compound & space group & method & result \\
\hline
barite-type BaSeO4 & - & r2SCAN meta-GGA & hole effective mass along b 3.1 m_e; c-axis hole effective mass 7.0 m_e; a-axis hole mass m_h,a 17 m_e \\
Mg30ZnNbO32 & P4/mmm & r2SCAN meta-GGA & effective mass of electrons in the (001) plane 0.39 m_e; m_e*[001] 0.35 m_e \\
HfFeCoB2 & I-4m2, No. 119 & r2SCAN meta-GGA & electron occupation of the 5d subshell per hafnium atom 3.0; band center ε_5d − E_F of occupied Hf states -3.66 eV; electron occupation of the 3d subshell per iron atom 6.7; band center ε_3d − E_F of occupied Fe states -3.21 eV; electron occupation of the 3d subshell per cobalt atom 7.8; band center ε_3d − E_F of occupied Co states -2.67 eV \\
YZn & Pnma, No. 62 & r2SCAN meta-GGA & saturation magnetic polarisation J_s 0.096 T; electron spin polarisation at ε_F 6 % \\